Computed values

PET-MAD-S 1.6+D3(BJ) (machine-learned potential) run on zinc-blende InN finished: formation enthalpy = -0.2 eV/atom; vs observed: InN (P63mc): formation enthalpy = -4.8 kcal/mol (298 K)
GGA-PBEsol run on tetragonal CsPbBr₂Cl (space group P4/mmm, no. 123) finished: formation enthalpy = -1.4 eV/atom